{"compound": "RuSi", "space_group": "Pm-3m, no. 221", "system": "Au impurity, Δμ_i ≤ 0 and vacancy E_f ≥ 0 as the only bounds on the rich limits, no limits from other compounds", "method": "optB86b-vdW on r2SCAN geometries", "remark": "not checked against measurements; this route is in doubt", "equilibrium interstitial diffusion activation energy Q in the Ru-rich limit, measured from its lowest-energy site [eV]": 7.03, "equilibrium interstitial diffusion activation energy Q in the Si-rich limit, measured from its lowest-energy site [eV]": 6.70}